Calculated properties

Fe$_2$Si [P$\bar{3}$m1], niobium incorporated on the iron sublattice ($\mathrm{Nb_{Fe}}$) (next to 2 Fe and 6 Si), 1 out of 24 / PBEsol / substitution energy 1.50 eV
TaRuAu [I4mm], Ni substituting for Au, 1 in 9 / HSE06 / substitution energy 0.28 eV
Pd$_2$Au [I4/mmm], zirconium incorporated on the gold sublattice ($\mathrm{Zr_{Au}}$), 1 out of 9 / PBEsol (remark: doubtful) / substitution energy -3.63 eV
L12 TiPt3 [Pm-3m], Ce substituting for Ti, 1 in 8 / r²SCAN / substitution energy 0.30 eV
Mg2SiO4 [Fd-3m], Co substituting for Si, 1 in 8 / HSE06 (remark: doubtful: it includes the strain energy of another functional's geometry) / substitution energy 6.68 eV
orthorhombic LaInO$_3$ [Pnma], yttrium incorporated on the indium sublattice ($\mathrm{Y_{In}}$), 1 out of 8 / HSE06 / substitution energy -4.96 eV
B2 rhodium aluminide, Bi incorporated on the Al sublattice, 1 out of 16 / PBEsol / substitution energy 4.62 eV
SnGe$_2$Si$_2$ [P$\bar{1}$], lead incorporated on the tin sublattice ($\mathrm{Pb_{Sn}}$), 1 out of 6 / PBEsol / substitution energy 0.62 eV
Sr$_2$NiSi$_3$ [Pmm2], iron incorporated on the nickel sublattice ($\mathrm{Fe_{Ni}}$), 1 out of 4 / rev-vdW-DF2 (remark: doubtful: it includes the strain energy of another functional's geometry) / substitution energy 1.16 eV
MgB$_7$ [C2/m], nitrogen incorporated on the boron sublattice ($\mathrm{N_{B}}$) (site 2 of 5), 1 out of 56 / PBEsol / substitution energy -0.07 eV
Na$_2$CdSnS$_4$ [I$\bar{4}$], strontium incorporated on the sodium sublattice ($\mathrm{Sr_{Na}}$) (site 2 of 2), 1 out of 8 / r²SCAN / substitution energy -0.73 eV
Rh2AgSe4 [I41/amd], I substituting for Se, 1 in 16 / rev-vdW-DF2 (remark: doubtful: it includes the strain energy of another functional's geometry) / substitution energy 0.00 eV
Cu2SiSe3 [Cmc21], Ga substituting for Si, 1 in 6 / PBEsol / substitution energy -0.48 eV
CdSnAsSb [Cc], silver incorporated on the cadmium sublattice ($\mathrm{Ag_{Cd}}$), 1 out of 8 / r²SCAN / substitution energy 1.00 eV
A15 Mo3Al [Pm-3n], Pb substituting for Mo, 1 in 24 / r²SCAN / substitution energy 3.82 eV
Cd$_4$Se$_3$Te [Pm], phosphorus incorporated on the selenium sublattice ($\mathrm{P_{Se}}$) (site 3 of 3), 1 out of 12 / r²SCAN+D3(BJ)-ATM (remark: doubtful: it includes the strain energy of another functional's geometry) / substitution energy 2.23 eV
W$_3$MoS$_5$Te$_3$ [P3m1], antimony incorporated on the tungsten sublattice ($\mathrm{Sb_{W}}$) (site 1 of 3), 1 out of 9 / LDA (remark: doubtful: it includes the strain energy of another functional's geometry) / substitution energy 4.21 eV
MgLi$_3$ [Pm$\bar{3}$m], lead incorporated on the lithium sublattice ($\mathrm{Pb_{Li}}$), 1 out of 24 / SOGGA (remark: doubtful) / substitution energy -1.06 eV
MnP-type PtSi, copper incorporated on the platinum sublattice ($\mathrm{Cu_{Pt}}$), 1 out of 16 / vdW-DF2 (remark: doubtful: it includes the strain energy of another functional's geometry) / substitution energy 1.35 eV
Sc4RuCu2Ga [R-3m], Sn substituting for Ga, 1 in 4 / r²SCAN+SOC / substitution energy 0.09 eV
Sc$_4$FeCo$_3$ [I4/mmm], rhodium incorporated on the cobalt sublattice ($\mathrm{Rh_{Co}}$) (site 1 of 2), 1 out of 12 / r²SCAN+rVV10 / substitution energy -1.54 eV
Y$_4$BiAs$_2$Se [P2/m], zirconium incorporated on the yttrium sublattice ($\mathrm{Zr_{Y}}$) (next to 3 As, 2 Bi and 1 Se), 1 out of 16 / r²SCAN / substitution energy 1.50 eV
Cd$_2$SSe [P$\bar{4}$m2], tellurium incorporated on the selenium sublattice ($\mathrm{Te_{Se}}$), 1 out of 8 / PET-OMat-S (machine-learned potential) / substitution energy 0.47 eV
MgLa2Cu4Si3 [P-4m2], Ca substituting for Mg, 1 in 4 / BEEF-vdW (remark: doubtful: it includes the strain energy of another functional's geometry) / substitution energy 0.66 eV